When ZnPb3Se4 (space group P4/mmm, tetragonal) is calculated with HISS, the theoretical bandgap energy is 0.62 eV.

When PtRhSi (space group F-43m, cubic) is calculated with HSE06, the atomic volume is 14.6 Å³ per atom.

When LiSc2NbO6 (space group R3) (+4.5% biaxial strain in the (0001) plane, other dimensions held) is calculated with PBEsol0+SOC (remark: without LO-TO splitting), the highest optical phonon frequency at Γ is 721 cm^-1.

We ran PET-MAD-S 1.6+D3(BJ) (machine-learned potential) on Bi4Sb2S3 (space group P-3m1, trigonal) (remark: without LO-TO splitting) and found that its highest optical phonon frequency at Γ is 220 cm^-1.

We ran TPSS on RuZrCl6 (space group P31m, trigonal) and found that its theoretical smallest direct gap is 1.679 eV.

We ran MACE-MPA-0 (machine-learned potential) on cubic antiperovskite SnSr3O (ε_biax = +2.4% in the (001) plane) (remark: without LO-TO splitting) and found that its highest optical phonon frequency at Γ is 243 cm^-1.

We ran r2SCAN on Ag2CuC3N3S3 (space group Cm, monoclinic) and found that its length of lattice vector a is 7.083 Å, its lattice parameter b is 12.26 Å, its unit-cell edge length c is 6.063 Å, its ρ is 3.058 g/cm³, its nearest-neighbor distance averaged over all atoms is 1.519 Å and its lattice parameter β (conventional cell) is 110.7 deg.

When Cd4Bi6O13 (space group Amm2) is calculated with r2SCAN (remark: without LO-TO splitting), the highest optical phonon frequency at Γ is 694 cm^-1.